| Compound | Space group | System | Method | Remark | Result |
|---|---|---|---|---|---|
| zircon-type YAsO4 | I41/amd | - | hybrid DFT (HSE06) | - | energy required to liberate one O$_{2}$ molecule 4.58 eV per molecule; first-step weight loss due to O$_{2}$ release 17.6 % |
| RhAsTe | P213 | (210) surface | r2SCAN+rVV10 | may be polar | surface formation energy 1.4 J/m^2 |
| Pd$_{5}$SiSb | P4/mmm | - | DFT (r2SCAN) | - | shear modulus of elasticity 52 GPa; Young's modulus E 142 GPa |
| (103)-oriented TaRu$_{2}$ surface | Pnma | - | DFT (r2SCAN) | - | workfunction 4.3 eV |
| ScSbS$_{3}$ | Pnma | - | hybrid DFT (HSE06) | - | atomic volume 24 Å³ per atom |
| (10$\bar{1}$1)-oriented Pd$_{3}$Se$_{2}$ surface | R32 | - | r2SCAN+rVV10 | - | workfunction 4.9 eV |
| SrCuP | P6$_{3}$/mmc | - | hybrid DFT (HSE06) | - | enthalpy of formation -0.9 eV per atom |
| (01$\bar{1}$8)-oriented CrFeCo$_{4}$Al$_{2}$ surface | R$\bar{3}$m | - | BEEF-vdW, on RPBE's structures | - | BEEF-vdW hydrogen adsorption energy E$_{ads}$ -0.67 eV; CO adsorption energy (BEEF-vdW) -1.83 eV; hydrogen adsorption energy minus CO adsorption energy calculated with the BEEF-vdW functional 1.16 eV |